DFT results

Within ωB97X-D3(BJ), the reactant complex of the gas-phase ligand exchange SiCl(CH3)3 + AlH3 → SiH(CH3)3 + AlH2Cl (singlet) is found to have a d(Si–Cl) for the bond broken by the reaction of 2.14 Å, a Mayer bond order of the Si–Cl bond broken in the reaction of 0.87, a d(Al–H) for the bond broken by the reaction of 1.60 Å, a Mayer bond order of the Al–H bond broken in the reaction of 0.92, a Si-H bond distance (bond that forms during the reaction) of 3.40 Å and a Si-H MBO (bond formed on reaction) of 0.00. the transition state of the gas-phase protolysis SiCl4 + HCOOH → SiCl3OCHO + HCl (singlet path) was studied in ωB97X-D3(BJ), where its bond-breaking Si···Cl distance equals 2.50 Å, its Mayer bond index of the breaking Si···Cl bond equals 0.56, its bond-breaking H···O distance equals 1.14 Å, its Mayer bond index of the breaking H···O bond equals 0.56, its r(Si–O) for the bond being formed equals 1.75 Å and its MBO(Si···O) for the bond being formed equals 0.84. Within ωB97X-D3(BJ), the gas-phase protolysis Si(CH3)3(N(CH3)2) + HCl → SiCl(CH3)3 + HN(CH3)2 is found to have a Si–Cl internuclear separation for the new bond in the first-listed product of 2.08 Å, a Si-Cl Mayer BO (bond formed, product 1) of 1.09, a Si Hirshfeld charge (first product) of 0.39 e, a H-N distance (new bond, second product) of 1.01 Å and a Mayer bond order of the new H-N bond in the second product of 0.98. Within B3LYP-D4/C-PCM, the first transition state in the aqueous cleavage of the Si-Cl bond of Si(OSiH3)2(OH)-Cl (a cluster model of SiO2 with leftover Cl) by water (helped by HF) (3 further explicit waters, etchant at 1 mol/L, associative path; at this point: Si-O forms and H transfer) is found to have a Si-Cl bond distance (bond to the leaving group) of 2.173 Å, a modulus of the imaginary frequency ωi of 134 cm-1, a bond-forming Si–O distance of 2.310 Å and an entering group–reaction centre–leaving group angle of 178 deg. the first transition state in the aqueous cleavage of the Si-Cl bond of Si(OH)3-Cl by water (3 further explicit waters, in pure water, associative path; at this point: Si-O forms) was studied in B3LYP-D4/C-PCM, where its Si-Cl bond distance (bond to the leaving group) equals 2.165 Å, its modulus of the imaginary frequency ωi equals 150 cm-1, its bond-forming Si–O distance equals 2.238 Å and its entering group–reaction centre–leaving group angle equals 176 deg. Within ωB97X-D3(BJ), the reaction of RuCl4 with Si2H6 to form Ru(SiH3)Cl3 and SiH3Cl in the gas phase is found to have a Si-Cl distance (new bond, second product) of 2.05 Å, a Mayer bond order of the new Si-Cl bond in the second product of 1.13 and a Si Hirshfeld charge (product 2) of 0.34 e. Within ωB97X-D3(BJ), gas-phase ligand exchange between SiH3N(CH3)2 and SiCl4 to form SiH2ClN(CH3)2 and SiHCl3 is found to have a Si–Cl internuclear separation for the new bond in the first-listed product of 2.07 Å, a Si-Cl Mayer BO (bond formed, product 1) of 1.11, a Si Hirshfeld charge (first product) of 0.36 e, a Si-H distance (new bond, second product) of 1.47 Å, a Mayer bond order of the new Si-H bond in the second product of 0.94 and a Si Hirshfeld charge (product 2) of 0.35 e. Within ωB97X-D3(BJ), the [SiCl(CH3)3···Si(CH3)(OSiH3)3]‡ transition state on the gas-phase pathway to Si(CH3)4 + SiCl(OSiH3)3 (singlet path, step 1 of 2; second reactant: a molecular model of a methyl; surface modeled: a low-k organosilicate) (remark: another of the model's groups binds in the highest saddle, which may lie too low) is found to have a d(Si–Cl) for the bond broken by the reaction of 2.75 Å, a Mayer bond order of the Si–Cl bond broken in the reaction of 0.35, a d(Si–C) for the bond broken by the reaction of 1.88 Å, a Mayer bond order of the Si–C bond broken in the reaction of 1.00, a Si-C bond distance (bond that forms during the reaction) of 2.36 Å and a Si-C MBO (bond formed on reaction) of 0.43. an intermediate of the gas-phase reaction SiCl(CH3)3 + Si(CH3)(OSiH3)3 → Si(CH3)4 + SiCl(OSiH3)3 (singlet, whose only reacting bonds are the old Si-C and the new Si-C; second reactant: a molecular model of a methyl; surface modeled: a low-k organosilicate) was studied in ωB97X-D3(BJ), where its Si-Cl bond distance (bond that forms during the reaction) equals 3.17 Å and its Si-Cl MBO (bond formed on reaction) equals 0.13. the transition state of the gas-phase reaction WCl5 + cyclo[OSiH2OSiH2OSiH2] → W(OSiH2OSiH2OSiH2Cl)Cl4 (doublet path; second reactant: a molecular model of a siloxane ring of three Si; surface modeled: silica) was studied in ωB97X-D3(BJ), where its r(Si–Cl) for the bond being formed equals 2.30 Å and its MBO(Si···Cl) for the bond being formed equals 0.70. the reactant complex of the gas-phase oxidative addition Ru(C2H5)Cp(CO) + SiH2Cl2 → Ru(SiH2Cl)(C2H5)CpCl(CO) (singlet state) was studied in ωB97X-D3(BJ), where its d(Si–Cl) for the bond broken by the reaction equals 2.08 Å, its Mayer bond order of the Si–Cl bond broken in the reaction equals 1.08, its Ru-Si bond distance (bond that forms during the reaction) equals 2.31 Å, its Ru-Si MBO (bond formed on reaction) equals 0.85, its Ru-Cl bond distance (bond that forms during the reaction) equals 3.60 Å and its Ru-Cl MBO (bond formed on reaction) equals 0.04. the gas-phase reaction SiCl(CH3)3 + HOSiH2OSiH2OH → Si(CH3)3(OSiH2OSiH2OH) + HCl (second reactant: a molecular model of a pair of neighbouring silanols; surface modeled: silica) was studied in ωB97X-D3(BJ), where its R_Si–Cl (reacting bond in reactant 1) equals 2.08 Å, its MBO(Si–Cl) for the reacting bond in the first reactant equals 1.09, its Hirshfeld charge q_Si in reactant 1 equals 0.39 e, its bond distance d(H–O) (reactant 2, reacting bond) equals 0.97 Å and its Mayer's bond order for the reacting hydrogen-oxygen bond in the second-listed reactant equals 0.93. Within ωB97X-D3(BJ), the gas-phase oxidative addition Ru(cymene) + SiH2Cl2 → Ru(SiH2Cl)(cymene)Cl (cymene: p-cymene) is found to have a r_Si–Cl (broken bond, product geometry) of 3.08 Å, a MBO(Si···Cl) for the cleaved bond in the product of 0.05, a Ru-Si distance in the product (new bond) of 2.35 Å, a Mayer bond index for the Ru-Si bond formed in the product of 0.90, a Ru-Cl distance in the product (new bond) of 2.28 Å and a Mayer bond index for the Ru-Cl bond formed in the product of 0.91. Within ωB97X-D3(BJ), the first-order saddle point on the gas-phase ligand-exchange pathway from MoOCl3 + SiH2I2 to MoOCl2I + SiH2ClI (doublet reaction channel) is found to have a r(Si–Cl) for the bond being formed of 2.30 Å and a MBO(Si···Cl) for the bond being formed of 0.68. Within B3LYP-D4/C-PCM, the first transition state in the aqueous cleavage of the Si-Cl bond of Si(OH)3-Cl by HF2⁻ (3 further explicit waters, etchant at 1 mol/L, associative path; at this point: Si-F forms and H transfer) is found to have a Si-Cl bond distance (bond to the leaving group) of 2.181 Å, a modulus of the imaginary frequency ωi of 187 cm-1, a bond-forming Si–F distance of 2.121 Å and an entering group–reaction centre–leaving group angle of 174 deg. the encounter complex in the gas-phase silyl-transfer reaction between NiCl2 and Si2H6 yielding Ni(SiH3)Cl and SiH3Cl (S = 1) was studied in ωB97X-D3(BJ), where its Si-Cl bond distance (bond that forms during the reaction) equals 3.24 Å and its Si-Cl MBO (bond formed on reaction) equals 0.06. Within ωB97X-D3(BJ), the [SiCl(CH3)3···SiH(OSiH3)3]‡ transition state on the gas-phase pathway to SiH(CH3)3 + SiCl(OSiH3)3 (singlet path; second reactant: a molecular model of a hydride; surface modeled: silica) is found to have a bond-breaking Si···Cl distance of 2.68 Å, a Mayer bond index of the breaking Si···Cl bond of 0.35, a bond-breaking Si···H distance of 1.55 Å, a Mayer bond index of the breaking Si···H bond of 0.53, a r(Si–H) for the bond being formed of 1.64 Å and a MBO(Si···H) for the bond being formed of 0.40. Within ωB97X-D3(BJ), gaseous SiClBr2⁺ (singlet, cation of: dibromochlorosilyl radical) is found to have a Si–Cl distance of 1.951 Å, a Si(center)–Br(ligand) distance of 2.098 Å, a ∠Br–Si–Br of 121 deg and a ∠Br–Si–Cl of 119 deg. Within ωB97X-D3(BJ), the gas-phase reaction SiCl(CH3)3 + B(OH)(OSiH3)2 → Si(CH3)3(OB(OSiH3)2) + HCl (second reactant: a molecular model of boron's hydroxyl; surface modeled: silica) is found to have a R_Si–Cl (reacting bond in reactant 1) of 2.08 Å, a MBO(Si–Cl) for the reacting bond in the first reactant of 1.09, a Hirshfeld charge q_Si in reactant 1 of 0.39 e, a bond distance d(H–O) (reactant 2, reacting bond) of 0.96 Å and a Mayer's bond order for the reacting hydrogen-oxygen bond in the second-listed reactant of 0.91. the reactant complex of the gas-phase oxidative addition Rh(acac) + SiH2Cl2 → Rh(SiH2Cl)(acac)Cl (triplet; acac: acetylacetonate) was studied in ωB97X-D3(BJ), where its d(Si–Cl) for the bond broken by the reaction equals 2.09 Å, its Mayer bond order of the Si–Cl bond broken in the reaction equals 1.02, its Rh-Si bond distance (bond that forms during the reaction) equals 2.29 Å, its Rh-Si MBO (bond formed on reaction) equals 0.73, its Rh-Cl bond distance (bond that forms during the reaction) equals 2.75 Å and its Rh-Cl MBO (bond formed on reaction) equals 0.24. the transition state for the gas-phase silylation reaction RhCl(CO)2 + Si2Cl6 → Rh(SiCl3)(CO)2 + SiCl4 (step 1 of the 2-step singlet mechanism) was studied in ωB97X-D3(BJ), where its Si-Cl bond distance (bond that forms during the reaction) equals 3.35 Å and its Si-Cl MBO (bond formed on reaction) equals 0.00. Within ωB97X-D3(BJ), the [HfCl4···SiH(OSiH3)3]‡ transition state on the gas-phase pathway to HfHCl3 + SiCl(OSiH3)3 (singlet path; second reactant: a molecular model of a hydride; surface modeled: silica) (remark: another of the model's groups binds in the highest saddle, which may lie too low) is found to have a r(Si–Cl) for the bond being formed of 2.32 Å and a MBO(Si···Cl) for the bond being formed of 0.66. Within ωB97X-D3(BJ), gaseous SiCl(OH)2⁺ (singlet, cation of: chlorodihydroxosilicon) is found to have a Si–Cl distance of 1.941 Å, a Si(center)–O(ligand) distance of 1.564 Å, a θ_min(Cl–Si–O) of 117 deg, a widest Cl–Si–O angle of 124 deg and a ∠O–Si–O of 119 deg. Within ωB97X-D3(BJ), the complex of RhH(CO)2 with SiHCl3 formed when RhCl(CO)2 and SiH2Cl2 exchange ligands in the gas phase (singlet state) is found to have a Si-Cl bond distance (bond that forms during the reaction) of 2.04 Å and a Si-Cl MBO (bond formed on reaction) of 1.20. the first-order saddle point on the gas-phase ligand-exchange pathway from Nb(CH3)3Cl2 + Si2H6 to NbH(CH3)3Cl + SiH3SiH2Cl (singlet PES) was studied in ωB97X-D3(BJ), where its r(Si–Cl) for the bond being formed equals 2.33 Å and its MBO(Si···Cl) for the bond being formed equals 0.62. Within ωB97X-D3(BJ), the reactant complex (RC) for the addition reaction WOF4 + SiH2Cl2 → W(SiH2ClO)ClF4 in the gas phase (singlet state) is found to have a d(Si–Cl) for the bond broken by the reaction of 2.08 Å, a Mayer bond order of the Si–Cl bond broken in the reaction of 1.00, a W-Cl bond distance (bond that forms during the reaction) of 2.89 Å, a W-Cl MBO (bond formed on reaction) of 0.22, a Si-O bond distance (bond that forms during the reaction) of 5.32 Å and a Si-O MBO (bond formed on reaction) of 0.00. Within ωB97X-D3(BJ), the entrance-channel complex of the gas-phase PtCl2(CO) + SiH2Cl2 → Pt(SiH2Cl)Cl3(CO) oxidative addition (singlet state) is found to have a d(Si–Cl) for the bond broken by the reaction of 2.13 Å, a Mayer bond order of the Si–Cl bond broken in the reaction of 0.91, a Pt-Si bond distance (bond that forms during the reaction) of 3.62 Å, a Pt-Si MBO (bond formed on reaction) of 0.00, a Pt-Cl bond distance (bond that forms during the reaction) of 2.39 Å and a Pt-Cl MBO (bond formed on reaction) of 0.42. Within ωB97X-D3(BJ), the transition state of the gas-phase oxidative addition Ni(CO)3 + SiH2Cl2 → Ni(SiH2Cl)Cl(CO)3 (singlet path) is found to have a bond-breaking Si···Cl distance of 3.74 Å, a Mayer bond index of the breaking Si···Cl bond of 0.03, a r(Ni–Si) for the bond being formed of 2.29 Å, a MBO(Ni···Si) for the bond being formed of 0.77, a r(Ni–Cl) for the bond being formed of 2.29 Å and a MBO(Ni···Cl) for the bond being formed of 0.75. the transition state for the gas-phase silylation reaction SiCl4 + SiH2Cl2 → SiHCl2SiCl3 + HCl (singlet PES) was studied in ωB97X-D3(BJ), where its bond-breaking Si···Cl distance equals 2.49 Å, its Mayer bond index of the breaking Si···Cl bond equals 0.58, its bond-breaking H···Si distance equals 1.79 Å, its Mayer bond index of the breaking H···Si bond equals 0.29, its interatomic distance of the nascent Si-Si bond equals 2.61 Å and its forming Si···Si Mayer bond order equals 0.51. Within B3LYP-D4/C-PCM, the intermediate in the aqueous cleavage of the Si-Cl bond of Si(OH)3-Cl by HF2⁻ (3 further explicit waters, etchant at 1 mol/L, associative path; at this point: adduct) is found to have a Si-Cl bond distance (bond to the leaving group) of 2.406 Å, a d(Si–F) of the new bond of 1.711 Å and an angle between the newly bound group and the leaving group at the reaction center of 177 deg. the transition-state structure for vapor-phase formation of Hf(CH2SiH2CH2SiH2Cl)Cl3 from HfCl4 and cyclo-(CH2SiH2CH2SiH2) (singlet path; second reactant: a molecular model of a carbosilane ring of two Si; surface modeled: a low-k organosilicate) was studied in ωB97X-D3(BJ) (remark: another of the model's groups binds in the highest saddle, which may lie too low), where its r(Si–Cl) for the bond being formed equals 2.31 Å and its MBO(Si···Cl) for the bond being formed equals 0.70. the transition structure for the gas-phase insertion reaction between SiHCl3 and SiCl2 to give SiHCl2SiCl3 (singlet PES) was studied in ωB97X-D3(BJ), where its bond-breaking Si···Cl distance equals 2.18 Å, its Mayer bond index of the breaking Si···Cl bond equals 0.85, its interatomic distance of the nascent Si-Si bond equals 2.56 Å, its forming Si···Si Mayer bond order equals 0.53, its r(Si–Cl) for the bond being formed equals 2.51 Å and its MBO(Si···Cl) for the bond being formed equals 0.45.